formula & symmetry & case & functional & average volume per atom [Å³/atom] \\
\hline
CdHg5Te6 & P3m1 & +1.6% [0001] uniaxial strain & GGA-PBEsol & 34.7 \\
Rb2LiYBr6 elpasolite & Fm-3m & - & LDA & 29.9 \\